DFT results

crystal	system	method	remark	isotropic B-11 hyperfine coupling of the atom with the most spin (charge state 0) [MHz]
B-for-C substitution in the near-interface region of SiO2 on polar-oriented 4H-SiC	1.3 Å from the SiO2/4H-SiC(0001) interface (Si face, interface 1), on the SiC side, site bonded to 4 Si	HSE06	one site in one model; this method missed its lab check	6.3